Simulation summary

## monoclinic AsB3O6 [C2], +1% [001] uniaxial strain
DFT-r2SCAN results
hole mass (harmonic mean over directions): 3.387 m_e
energy relative to the unstrained cell: 0.379 meV/atom
uniaxial stress, positive in tension: 1.676 GPa

## TaNbV2O10 [Pm], -2% uniaxial strain along [010]
revPBE results
hole mass (harmonic mean over directions): 2.869 m_e

## trigonal ordered Mg0.5Zn0.5O [P3m1]
DFT-PBE results
hole mass (harmonic mean over directions): 0.986 m_e

## monoclinic ordered AgBr0.5I0.5 [C2/m], +2.4% shear, axes [010] and [100]
PBE+D3(BJ) results
remark: doubtful
hole mass (harmonic mean over directions): 0.533 m_e